First-principles data

## Si0.5Ge0.5(100)-(2×1), with one Cl on each dimer atom, one impact of a neutral 5 eV H atom, incident along the normal, on a line that passes 0.53 Å from Cl 2.0 Å above the top and 1.22 Å from Ge at the top, slab at 0 K, depths below the host's highest atom, negative above it
r2SCAN molecular dynamics results
remark: one trajectory, not a mean
projectile kinetic energy at 0.3 fs: 5.02 eV
projectile kinetic energy at 2.3 fs: 5.00 eV
projectile kinetic energy at 4.4 fs: 4.92 eV
projectile kinetic energy at 6.4 fs: 4.09 eV
projectile kinetic energy at 7.5 fs: 1.63 eV
projectile kinetic energy at 9.3 fs: 4.48 eV

## bare alpha-Al₂O₃(0001), one impact of a neutral 25 eV Ar atom, incident along the normal, on a line that passes 0.74 Å from O 0.1 Å below the top and 1.36 Å from Al at the top, slab at 0 K, depths below the host's highest atom, negative above it
r2SCAN molecular dynamics results
remark: the total energy wasn't well conserved; one trajectory, not a mean
projectile kinetic energy at 1.2 fs: 25.03 eV
projectile kinetic energy at 7.1 fs: 25.05 eV
projectile kinetic energy at 13 fs: 24.75 eV
projectile kinetic energy at 18.9 fs: 22.07 eV
projectile kinetic energy at 26.5 fs: 10.05 eV
projectile kinetic energy at 43.7 fs: 0.76 eV

## hydroxylated monoclinic HfO2(001), with 7.6 bridging OH per nm², after adding 7.6 HF per nm², one impact of a neutral 50 eV Ar atom, incident along the normal, aimed at a point 0.1 Å from the highest Hf atom, on a line that passes 0.70 Å from F at the top and 1.99 Å from H at the top, slab at 0 K, at the moment of the greatest force on the projectile
r2SCAN molecular dynamics results
remark: the total energy wasn't well conserved; one trajectory, not a mean
projectile kinetic energy Ek: 29.03 eV

## bare MgO(100) slab, one impact of a neutral 15 eV Ar atom, 0° (normal) incidence, 1.09 Å from O and 1.11 Å from Mg, both at zero depth, 0 K, depth below the topmost host atom, negative for positions above it
r2SCAN molecular dynamics results
remark: the total energy wasn't well conserved; one trajectory, not a mean
projectile kinetic energy at 74.7 fs: 0.35 eV
projectile kinetic energy at 104.7 fs: 1.83 eV
projectile kinetic energy at 122.7 fs: 3.42 eV
projectile kinetic energy at 136.8 fs: 4.06 eV
projectile kinetic energy at 151.4 fs: 4.08 eV
projectile kinetic energy at 166 fs: 4.04 eV

## free-standing single-layer hexagonal BN, one impact of a neutral 5 eV Cl atom, incident along the surface normal, aim point 0.1 Å from the topmost B, trajectory 0.10 Å from a top B and 1.38 Å from a top N, T = 0 K, depth measured down from the topmost host atom (negative above)
r2SCAN molecular dynamics results
remark: one trajectory, not a mean
projectile kinetic energy at 118.5 fs: 0.50 eV

## dimerized Si(100) (2×1) with a single Cl chemisorbed on every dimer atom, one impact of a neutral 25 eV Cl atom, incident along the surface normal, on a trajectory passing 1.91 Å from the Si atom 1.2 Å below the top and 0.14 Å from the Si atom 2.5 Å below the top, substrate at 0 K, depth measured down from the topmost host atom, negative above it
r2SCAN molecular dynamics results
remark: one trajectory, not a mean
projectile kinetic energy at 0.8 fs: 25.28 eV
projectile kinetic energy at 6.1 fs: 25.27 eV
projectile kinetic energy at 11.5 fs: 24.97 eV
projectile kinetic energy at 16.9 fs: 24.56 eV
projectile kinetic energy at 22.4 fs: 24.32 eV
projectile kinetic energy at 27.9 fs: 24.54 eV

## initially bare TiN(100), after adding 8.4 O per nm², one impact of a neutral 25 eV Ar atom, incident along the normal, aimed at a point 0.1 Å from the highest Ti atom, on a line that passes 0.10 Å from Ti at the top and 1.90 Å from O 0.2 Å above the top, slab at 0 K, depths below the host's highest atom, negative above it
r2SCAN molecular dynamics results
remark: one trajectory, not a mean
projectile kinetic energy at 44.8 fs: 1.94 eV
projectile kinetic energy at 63.7 fs: 2.61 eV
projectile kinetic energy at 82 fs: 2.65 eV

## clean Ge(100)-p(2×2) with buckled dimers, one impact of a neutral 25 eV Ar atom, at normal incidence, aiming point 0.1 Å from the highest Ge atom, line of incidence 0.10 Å from surface Ge and 1.87 Å from Ge at a depth of 1.6 Å, substrate at 0 K, depths relative to the highest substrate atom, positive into the substrate
r2SCAN molecular dynamics results
remark: one trajectory, not a mean
projectile kinetic energy at 1.2 fs: 25.00 eV
projectile kinetic energy at 7.1 fs: 24.87 eV
projectile kinetic energy at 13.1 fs: 24.07 eV
projectile kinetic energy at 19.2 fs: 20.51 eV
projectile kinetic energy at 26.6 fs: 4.10 eV
projectile kinetic energy at 31.3 fs: 0.23 eV